When Pd$_2$NiMg$_3$ in P$\bar{3}$m1 is calculated with r²SCAN, the average volume per atom is 15.1 Å^3/atom. When Ru$_4$Mg$_{17}$Y$_2$ in I$\bar{4}$2m is calculated with r²SCAN, the per-atom electron population of the occupied Y(4d) states is 2.6, the band center ε_4d − E$_F$ of occupied Y states is -1.99 eV, the per-atom electron population of the occupied Ru(4d) states is 8.2 and the band center ε_4d − E$_F$ of occupied Ru states is -1.79 eV. We ran r2SCAN with spin–orbit coupling on InSr$_3$P$_3$ in Pnma and found that its hole-band spin splitting is 0.00 meV, its valence-band spin-splitting constant is 0.00 eV Å, its conduction-band spin splitting is 0.00 meV and its linear spin-splitting coefficient of the conduction band is 0.00 eV Å. We ran r2SCAN with spin–orbit coupling on NpK$_2$Cs$_3$O$_6$ in C2/m and found that its r2SCAN band gap with spin-orbit coupling is 1.24 eV. We ran r²SCAN on NbTi$_2$As$_2$ in P4/mbm and found that its absorption cross section per unit volume of a small sphere in water from 400 to 700 nm is 15 μm²/μm³ and its absorption cross section per unit volume of a small sphere in water from 700 to 1350 nm is 5.5 μm²/μm³. We ran r²SCAN on PbZnSe$_2$O$_8$ in R$\bar{3}$ and found that its E_above_hull is 40 meV per atom, its cohesive energy is 3.67 eV per atom, its mass density is 5.97 g/cm^3 and its formation enthalpy with spin-orbit coupling is -0.966 eV per atom. When VAl$_2$Cl$_8$ in C2/c is calculated with HSE06, the largest sphere-integrated V moment magnitude is 2.51 μB. When SrBa$_3$ in Cmcm is calculated with r²SCAN, the average volume per atom is 62.6 Å^3/atom. When AgCs$_2$Cl$_5$ in I4mm is calculated with r2SCAN+rVV10, the shortest Ag–Cl bond length is 2.35 Å and the shortest Cs–Cl bond length is 3.53 Å. When Co$_4$Ti$_5$Zr in P4/mmm is calculated with r²SCAN, the mean Bader effective charge Q$_B$ of Zr is -0.09 e, the mean Bader effective charge Q$_B$ of Ti is 1.12 e and the mean Bader effective charge Q$_B$ of Co is -1.37 e. We ran r²SCAN on Ti$_2$ZrC$_2$ in R$\bar{3}$m and found that its unscreened free-carrier plasma energy ħω_p is 3.21 eV, its lowest principal unscreened plasma frequency is 2.70 eV, its lowest plasmon energy ħω_pl is 9.14 eV, its absorptance averaged over the solar spectrum in the opaque limit is 51 %, its luminous transmittance T$_{lum}$ for a 10 nm thin film is 30 % and its energy width ΔE of the hyperbolic window is 0.00 eV. When Ba3InRh2O9 in P63/mmc is calculated with r²SCAN, the calculated direct band gap is 0.19 eV.